{"compound": "monoclinic ZrO2", "space_group": "P21/c", "system": "Cl on O's site next to Nb on Zr's site, charge +1, spin 1/2, on the O site with 3 Zr at a mean 2.09 Å, about C1 symmetry, nucleus: Zr with 7 O at 2.05 to 2.26 Å, 3.48 Å from the atom with the most spin", "method": "r2SCAN on HSE06 geometries", "remark": "hardly checked against measurements for such a metal; the isotropic part lacks core polarization; in a test radical the isotropic part was over 25% off the all-electron value", "anisotropic component (A∥ − A_iso)/2 of the ⁹¹Zr hyperfine tensor [MHz]": -0.49}